Calculated properties

| formula | symmetry | functional | result |
|---|---|---|---|
| TiCoCuAl | #216 | PBEsol+DMFT | largest persistent d-electron local moment in the paramagnet 0.342 Bohr magnetons; highest instantaneous on-site magnetic moment of the d electrons 1.616 Bohr magnetons; effective mass enhancement 1.345 |
| Y8Pd | P-62m | PBEsol | density 5.265 g/cc; average nearest-neighbor distance 3.134 Å; cell length a 9.037 Å; c-axis lattice parameter 3.646 Å; mean Pd-site bond distance (CN = 6) 2.881 Å |